rhombohedral FrKCl₂ (R3̄m, rhombohedral), rubidium dopant on a potassium site, 1 of 7 replaced by r²SCAN → a-axis lattice constant 4.722 Å, unit cell dimension c 23.79 Å, doped-site bond distance d_avg, averaged over the 6 nearest neighbours 3.302 Å, volumetric strain based on volume per atom 1.076 %
(100) BaIrSnGe surface (No. 129), slab thickness = 10.5 Å by r²SCAN+D3(BJ) → density of states within about 0.2 eV of the Fermi energy 0.430 states/eV per atom
Pd2OCl2 (I41/amd) by LAK (remark: doubtful: it includes the strain energy of another functional's geometry) → formation energy from the elements -0.8 eV atom⁻¹
Na2AcYSe4 (P2/m), neutral Se vacancy (next to 2 Ac, 3 Na and 1 Y), 32-atom cell, from the pure elements by HSE (remark: doubtful: it includes the strain energy of another functional's geometry) → E_form 4.7 eV
CoPtNiSi3 (No. 160) by PET-OMat-S (machine-learned potential) (remark: without LO-TO splitting) → highest optical phonon frequency at Γ 380 cm⁻¹
V3C, (100)-oriented slab, t ≈ 8 Å, outermost V atoms replaced with W by GAM → density of states within about 0.2 eV of the Fermi energy 0.638 states/eV per atom
CaHf4Zn5 (P4/mmm), (110) surface, 9.4 Å film by HSE → workfunction 3.9 eV
Sr4PbSe5 (No. 87) by GGA-PBEsol → elastic constant C13 14.68 GPa, elastic constant C33 113.0 GPa, elastic constant C44 19.04 GPa, Poisson's ratio from the Hill-averaged bulk and shear moduli 0.252, longitudinal acoustic velocity (polycrystalline average) 3.967 km s⁻¹, transverse wave speed cT in a polycrystalline solid 2.286 km s⁻¹
Zr2Ta2WC5 (No. 8), Al on the Zr site (Al_Zr) (site 2 of 2), 1 of 6 replaced by r²SCAN+SOC → density of states within about 0.4 eV of the Fermi energy 0.266 states/eV per atom
Li2AgAsS4 (I-42m) by r²SCAN → cell volume per atom 21 Å3/atom
GaAl6As6Sb (No. 8), neutral Al-on-As antisite defect (Al_As) (site 2 of 6), 42 atoms per supercell, pure elements as reference by PET-OMat-S+D3(BJ) (machine-learned potential) → E_form 3.5 eV
InGaAlSb3 (Amm2), (010) surface, 8.7 Å film by TM (remark: doubtful: it includes the strain energy of another functional's geometry) → surface energy 0.6 J/m2
Fe2TlSe2 (No. 139), Co on the Fe site (Co_Fe), 1 of 10 replaced by PBEsol+DMFT → largest long-lived d-shell local moment in the paramagnetic state 2.817 μB, largest equal-time local magnetic moment of any d shell 2.953 μB
Cd2MnHgTe4 (No. 25) by rMS-RPBEl → largest local spin magnetic moment μ_spin 4.349 μB
(101) Ru2PtAl3 surface (No. 123), slab thickness = 11.4 Å by HSE (remark: doubtful: it includes the strain energy of another functional's geometry) → surface energy 2.6 J/m2
(10-10) Y3PtPd2Sn3 surface (No. 189), slab thickness = 19.3 Å by BEEF-vdW → density of states within about 0.2 eV of the Fermi energy 0.513 states/eV per atom
Mn2IrRh2PtAl2 (P-4m2) by HSE → calculated electronic band gap 0.0 eV
Cu2MnZrS4 (No. 42), Cd on the Cu site (Cd_Cu), 1 of 8 replaced by DD-r²SCANH (remark: doubtful) → calculated width of the largest electronic gap close to EF 0.829 eV
(010) ordered InAs0.2Sb0.8 surface (No. 8), slab thickness = 6.8 Å by r²SCAN → mean nearest-neighbour distance 2.756 Å, extent of the slab's atomic coordinates along the surface normal 5.196 Å, min. internuclear distance 2.623 Å
MgZr6Bi2 (P-62m), (10-10) surface, 13.5 Å film by GGA-PBEsol → density of states within about 0.2 eV of the Fermi energy 1.053 states/eV per atom
CeSi (Pnma), (010) surface, 3.8 Å film by GGA-PBEsol → magnetization M 0.5 μB per atom
RhAsSe (No. 198) by r²SCAN → formation energy from the elements -0.7 eV atom⁻¹
Mg4RhPd2Au (No. 166), neutral Mg-on-Rh antisite defect (Mg_Rh), 32 atoms per supercell, pure elements as reference by GGA-PBEsol (remark: doubtful) → E_form 0.9 eV
Ca3Mg7Zn2 (No. 166) by HSE → density of states within about 0.4 eV of the Fermi energy 0.490 states/eV per atom